DFT results

| formula | space group | functional | bulk modulus [GPa] |
|---|---|---|---|
| monoclinic ordered LaI$_{1.5}$Cl$_{1.5}$ | #8 | r2SCAN+rVV10 | 26 |
| tetragonal ErNaF$_{4}$ | #141 | r2SCAN meta-GGA | 82 |